First-principles data

PbMn2Br6 (space group C2/m), 2D sheet, 1 layer; SevenNet-0+D3(BJ) (machine-learned potential); formation energy -1.02 eV per atom
Zr3VIn2C2 (space group P3m1); DFT-HSE06 (remark: doubtful: it includes the strain energy of another functional's geometry); formation energy -0.70 eV per atom
Hf4Ti2PdSb (space group Pm); PET-OMat-S (machine-learned potential); formation energy -0.29 eV per atom
Bi2Ge2O7 (space group C2/m); DFT-HSE06; formation energy -1.52 eV per atom
MoCu5 (space group R32); DFT-HSE06 (remark: doubtful); formation energy 0.35 eV per atom
Hf2Zr3S7Se3 (space group Cm), 2D sheet, 1 layer; MS0 (remark: doubtful: it includes the strain energy of another functional's geometry); formation energy -1.59 eV per atom
CaSn2 (space group R-3m); MS0 (remark: doubtful: it includes the strain energy of another functional's geometry); formation energy -0.50 eV per atom
La4Cu8Ge2SbP5 (space group Fmm2); MACE-MPA-0 (machine-learned potential); formation energy -0.67 eV per atom
Mg3RuPd2Sn3 (space group P-62m); vdW-DF2 (remark: doubtful: it includes the strain energy of another functional's geometry); formation energy -0.26 eV per atom
CuIn (space group P6/mmm); PET-OMAD-S (machine-learned potential); formation energy -0.03 eV per atom
Ca3NiCu (space group P21/m); MS-PBEl (remark: doubtful: it includes the strain energy of another functional's geometry); formation energy 0.02 eV per atom
Cu2AlGaBr8 (space group C2); DFT-PBEsol; formation energy -0.88 eV per atom